First-principles data

Crystal & Space group & Case & Functional & Energy above the competing phase assemblage in the local-density approximation [meV atom⁻¹] \\
\hline
Nb$_{5}$Si$_{3}$ & I4/mcm, no. 140 & compare: mixture & LDA against the same mixture relaxed again & -54 \\
MnNi2 & I4/mmm & compare: mixture & LDA against the same mixture relaxed again & 9 \\
Ti$_{5}$B$_{8}$N & R$\bar{3}$m, no. 166 & compare: mixture & LDA against the same mixture relaxed again & 30 \\
HfMnZn$_{2}$ & P6$_{3}$mc, no. 186 & compare: mixture & LDA against the same mixture relaxed again & 109 \\
ordered BaTe$_{0.2}$S$_{0.8}$ & R$\bar{3}$m, no. 166 & compare: mixture & LDA against the same mixture relaxed again & 17 \\